Crystal & Space group & Case & Method & Remark & Static dielectric constant & measured \\
\hline
Sr2ZnN2 & I4/mmm & +1% biaxial strain in the (100) plane & DFT (PBEsol) & doubtful & 17.8 & - \\
Y2ScInN4 & P2/m, no. 10 & -2.4% biaxial strain in the (001) plane & DFT (PBEsol) & doubtful & 52.1 & - \\
MgZn3O4 & P3m1, no. 156 & +2.4% biaxial strain in the (0001) plane & r2SCAN+D3(BJ)-ATM & - & 8.5 & - \\
gallium mononitride & - & +1% biaxial strain in the (0001) plane & DFT (PBEsol) & - & 10.7 & unstrained GaN (2H, P63mc): static permittivity = 8.9 \\
lanthanum copper oxyselenide & P4/nmm, no. 129 & +1% biaxial strain in the (001) plane & DFT (PBEsol) & - & 21.4 & - \\
zinc telluride & - & -4.5% uniaxial strain along [110] & DFT (PBEsol) & doubtful & 11.4 & unstrained ZnTe (zincblende, F-43m): static permittivity = 10.4 \\
VCoSi & F-43m, no. 216 & +2% biaxial strain in the (001) plane & r2SCAN meta-GGA & doubtful & 40.9 & - \\
wurtzite AlN & P63mc & at 3 GPa & r2SCAN+D4 & - & 8.0 & AlN (wurtzite, P63mc) at ambient pressure: static permittivity = 9.14 (300 K, reflectivity) \\
SnHfO4 & Cmmm, no. 65 & on the lattice of SnGeO4 & DFT (PBEsol) & - & 16.4 & - \\
beta-trigermanium tetranitride & P6_3/m, no. 176 & +1.6% uniaxial strain along [0001] & DFT (PBE) & - & 10.4 & Ge3N4 (phase not stated): static permittivity = 6.5 (film) \\
B1 barium monotelluride & - & -1.2% uniaxial strain along [001] & DFT (PBE) & - & 13.0 & - \\
HfSnS2Se2 & P3m1 & +3% biaxial strain in the (0001) plane & PBE+D3(BJ) & - & 26.6 & - \\